Calculated properties

PBEsol predicts that a neutral F-site vacancy in CsF6KNi (space group F-43m, #216) (periodic cell with 36 atoms) has a net magnetic moment of the simulation cell (spin only) of 1 Bohr magnetons and a max. atomic spin moment ms of 0.731 Bohr magnetons.
r2SCAN gives a neutral V interstitial in NbVO5 (space group P1) (28-atom cell) a net magnetic moment of the simulation cell (spin only) of 5 Bohr magnetons and a max. atomic spin moment ms of 1.314 Bohr magnetons.
r2SCAN gives vanadium incorporated on the Sn sublattice (site 1 of 2) in ordered Sn0.75Ge0.25O2 (space group Cmmm, #65) (1 of 6 replaced) a net magnetic moment of the simulation cell (spin only) of 1 Bohr magnetons and a max. atomic spin moment ms of 1.010 Bohr magnetons.
PBEsol gives N incorporated on the O sublattice (4-fold site) in ordered Sn0.5Si0.5O2 (space group Cmmm, #65) (3.12% N-doped) a net magnetic moment of the simulation cell (spin only) of 1 Bohr magnetons and a max. atomic spin moment ms of 0.608 Bohr magnetons.
PBEsol predicts that a neutral Si-site vacancy in O3SiZn (space group R32, #155) (periodic cell with 40 atoms) (remark: doubtful: the moment doesn't fit the electron count, so bands are partly filled on this k-mesh) has a net magnetic moment of the simulation cell (spin only) of 1.848 Bohr magnetons and a max. atomic spin moment ms of 0.218 Bohr magnetons.
PBEsol gives C incorporated on the N sublattice in B1 AlN (3.7% C-doped) (remark: doubtful: the moment doesn't fit the electron count, so bands are partly filled on this k-mesh) a net magnetic moment of the simulation cell (spin only) of 0.776 Bohr magnetons and a max. atomic spin moment ms of 0.155 Bohr magnetons.
mBJ gives Cd incorporated on the Al sublattice in ordered Sc0.5Al0.5N (space group Cm, #8) (+1.5% biaxial strain in the (10-10) plane (cubic {211}), 1 in 9 substituted) a net magnetic moment of the simulation cell (spin only) of 1 Bohr magnetons and a max. atomic spin moment ms of 0.288 Bohr magnetons.
HSE06 gives Bi incorporated on the Se sublattice (site 6 of 6) in HfSe6SnZr (space group P3m1, #156) (1 of 24 replaced) (remark: doubtful) a net magnetic moment of the simulation cell (spin only) of 0.000 Bohr magnetons and a max. atomic spin moment ms of 0.000 Bohr magnetons.
PBEsol predicts that a neutral Zr-site vacancy in t-O2Zr (periodic cell with 24 atoms) has a net magnetic moment of the simulation cell (spin only) of 4 Bohr magnetons and a max. atomic spin moment ms of 0.617 Bohr magnetons.
PBEsol predicts that Se incorporated on the Cl sublattice in BCl2KO3Zn2 (space group R32, #155) (1 of 8 replaced) has a net magnetic moment of the simulation cell (spin only) of 1.001 Bohr magnetons and a max. atomic spin moment ms of 0.489 Bohr magnetons.
SCAN predicts that Ni incorporated on the Al sublattice (next to 1 As and 3 Sb) in ordered AlAs0.5Sb0.5 (space group R3m, #160) (1 of 14 replaced) (remark: doubtful) has a net magnetic moment of the simulation cell (spin only) of 1 Bohr magnetons and a max. atomic spin moment ms of 0.737 Bohr magnetons.
PBEsol predicts that a neutral V vacancy in K2MnV2O7 (space group P-421m) (24-atom cell) has a net magnetic moment of the simulation cell (spin only) of 9 Bohr magnetons and a max. atomic spin moment ms of 3.840 Bohr magnetons.
PBEsol gives Al incorporated on the Si sublattice in willemite-II N4Si3 (1 of 12 replaced) a net magnetic moment of the simulation cell (spin only) of 0.995 Bohr magnetons and a max. atomic spin moment ms of 0.063 Bohr magnetons.
r2SCAN predicts that a neutral Ta-site vacancy in GeNaO5Ta (space group C2/c, #15) (periodic cell with 32 atoms) has a net magnetic moment of the simulation cell (spin only) of 5 Bohr magnetons and a max. atomic spin moment ms of 0.986 Bohr magnetons.
PBE predicts that a neutral K-site vacancy (9-fold site) in As2K4Zn (space group R-3m, #166) (periodic cell with 28 atoms) has a net magnetic moment of the simulation cell (spin only) of 1 Bohr magnetons and a max. atomic spin moment ms of 0.058 Bohr magnetons.
LDA gives a neutral W-site vacancy in MoSe3TeW (space group P3m1, #156) (periodic cell with 24 atoms) (remark: doubtful: the moment doesn't fit the electron count, so bands are partly filled on this k-mesh) a net magnetic moment of the simulation cell (spin only) of 1.111 Bohr magnetons and a max. atomic spin moment ms of 0.161 Bohr magnetons.
PBEsol predicts that CN7Si6 (space group P3, #143) (two solute atoms far from each other) (remark: doubtful: the moment doesn't fit the electron count, so bands are partly filled on this k-mesh) has a net magnetic moment of the simulation cell (spin only) of 1.5 Bohr magnetons and a max. atomic spin moment ms of 0.356 Bohr magnetons.
PBEsol gives a neutral Si vacancy (site 1 of 4) in SnSi4C5 (space group P3m1) (30-atom cell) (remark: doubtful: the moment doesn't fit the electron count, so bands are partly filled on this k-mesh) a net magnetic moment of the simulation cell (spin only) of 1.002 Bohr magnetons and a max. atomic spin moment ms of 0.271 Bohr magnetons.
r2SCAN predicts that Co substituting for B in LiBO2 (space group I-42d) (1 in 8) has a net magnetic moment of the simulation cell (spin only) of 4 Bohr magnetons and a max. atomic spin moment ms of 2.937 Bohr magnetons.
vdW-DF2 predicts that Sb incorporated on the Pb sublattice in Cs2O3Pb (space group Cmc21, #36) (1 of 6 replaced) (remark: doubtful) has a net magnetic moment of the simulation cell (spin only) of 0.443 Bohr magnetons and a max. atomic spin moment ms of 0.060 Bohr magnetons.
PBE predicts that a neutral S antisite on the As site in a sheet of AsSSbTe2 (+1.5% in-plane biaxial strain, 35-atom supercell) (remark: doubtful) has a net magnetic moment of the simulation cell (spin only) of 0.333 Bohr magnetons and a max. atomic spin moment ms of 0.061 Bohr magnetons.
PBE gives Pt incorporated on the Ni sublattice (3-fold site) in B6Fe3Ni20 (space group Fm-3m, #225) (1 of 20 replaced) a net magnetic moment of the simulation cell (spin only) of 12.63 Bohr magnetons and a max. atomic spin moment ms of 3.143 Bohr magnetons.
r2SCAN gives In incorporated on the Mo sublattice in MoSTe3W (space group P3m1, #156) (1 of 4 replaced) (remark: doubtful) a net magnetic moment of the simulation cell (spin only) of 0.949 Bohr magnetons.
LDA gives a neutral In-site vacancy (site 2 of 4) in As7Ga3In4 (space group Cm, #8) (periodic cell with 42 atoms) (remark: doubtful: the moment doesn't fit the electron count, so bands are partly filled on this k-mesh) a net magnetic moment of the simulation cell (spin only) of 0.620 Bohr magnetons and a max. atomic spin moment ms of 0.142 Bohr magnetons.
PBE predicts that P incorporated on the Te sublattice (next to 2 Mn and 2 Zn) in MnNiTe4Zn2 (space group Pmm2, #25) (+2% equibiaxial strain parallel to (001), a {001} plane of the underlying tetragonal lattice, P doping level 25%) (remark: doubtful: the moment doesn't fit the electron count, so bands are partly filled on this k-mesh) has a net magnetic moment of the simulation cell (spin only) of 3.235 Bohr magnetons and a max. atomic spin moment ms of 3.625 Bohr magnetons.
PBEsol predicts that Hf substituting for Sc in LiScCoH5 (space group P4/nmm) (1 in 4) (remark: doubtful) has a net magnetic moment of the simulation cell (spin only) of 0.436 Bohr magnetons and a max. atomic spin moment ms of 0.065 Bohr magnetons.
PBE predicts that vanadium incorporated on the Ti sublattice in ordered Hf0.5Ti0.5O2 (space group P21212, #18) (1 of 4 replaced) (remark: doubtful) has a net magnetic moment of the simulation cell (spin only) of 1 Bohr magnetons and a max. atomic spin moment ms of 0.937 Bohr magnetons.
HSE03 gives a neutral In-site vacancy (site 1 of 4) in Al3GaIn4Se12 (space group R3, #146) (periodic cell with 40 atoms) (remark: doubtful) a net magnetic moment of the simulation cell (spin only) of 1 Bohr magnetons and a max. atomic spin moment ms of 0.345 Bohr magnetons.
PBEsol predicts that Cu substituting for Hg in HgZn3S4 (space group P-4m2) (under +1.2% of biaxial strain in the (001) plane (on the ordered crystal's own axes), 1 in 4) (remark: doubtful) has a net magnetic moment of the simulation cell (spin only) of 0.407 Bohr magnetons and a max. atomic spin moment ms of 0.136 Bohr magnetons.
PBE predicts that Ga incorporated on the Hg sublattice (next to 4 S) in Cd4Hg2S3Se3 (space group P3m1, #156) (16.7% Ga-doped) (remark: doubtful: the moment doesn't fit the electron count, so bands are partly filled on this k-mesh) has a net magnetic moment of the simulation cell (spin only) of 0.538 Bohr magnetons and a max. atomic spin moment ms of 0.041 Bohr magnetons.
HSE06 gives a neutral Nb-site vacancy in NbO4V (space group I41md, #109) (periodic cell with 36 atoms) a net magnetic moment of the simulation cell (spin only) of 7 Bohr magnetons and a max. atomic spin moment ms of 1.463 Bohr magnetons.
r2SCAN+D4 predicts that N incorporated on the O sublattice in bixbyite Gd2O3 (1 of 24 replaced) has a net magnetic moment of the simulation cell (spin only) of 113 Bohr magnetons and a max. atomic spin moment ms of 6.862 Bohr magnetons.